DFT results

With RPBE//rev-vdW-DF2, we obtain for adsorbed Si3H8 reacting with adsorbed Cl to give adsorbed SiH3SiH2SiH2 plus adsorbed HCl on the Si-terminated (10-12) surface of NbSi2 precovered with 9.1 Cl per nm² (simulation cell of 1.53 nm² in the surface plane) (remark: not checked against measurements; the surface itself rearranges; an adsorbed state may be short-lived; it may split as it lands; the layer rearranges into a higher form than its reference, and a lower one may exist; the layer rearranges into a lower form than its reference; the layer has a lower arrangement that the search missed; the search may have missed a lower arrangement of the layer; may include a further rebuilding of the surface) a ΔE of reaction with adsorbates at infinite separation of 0.53 eV.
Calculations on a C atom (in CHO2; bonded to H and 2 O) of reacted HCOOH (split into CHO2 (on La) and H (on O)) on (0001)-oriented hexagonal La2O3 with a hydroxylated surface carrying 10.0 OH sites per nm² (θ = 0.83 nm⁻²) with r2SCAN on r2SCAN+rVV10 geometries (remark: one of several forms of this termination; the surface is metastable, as it has a lower form; other products may be lower) yield a Bader atomic charge q(C) in the electronic ground state of 1.67 e.
With r2SCAN + harmonic transition-state theory, we obtain for Br migration by the interstitial mechanism in OsAl [Pm-3m] (under 1 bar of Br2, as if the solution stayed dilute and no compound formed) (remark: not checked against measurements; the small cell strains the interstitial, raising its energy; the small cell strains the saddle, raising its energy) a common logarithm of the permeability coefficient in atoms per metre per second at 100 °C of -109.1, a common logarithm of the permeability coefficient in atoms per metre per second at 400 °C of -52.8 and a common logarithm of the permeability coefficient in atoms per metre per second at 800 °C of -26.6.
Calculations on Al(CH3)2 on Al-terminated Al3Ta(110) with 3.6 preadsorbed N(CH3)2 per nm² (simulation cell of 1.4 nm² in the surface plane) with optB88-vdW//rev-vdW-DF2 (remark: the same calculation in rev-vdW-DF2 missed its lab check on clean surfaces; the layer rearranges into a higher form than its reference, and a lower one may exist) yield an energy of formation from Al(s), CH4(g) and H2(g) of 0.64 eV and a ΔΔE_ads vs. clean surface (positive = weaker binding) of 0.09 eV.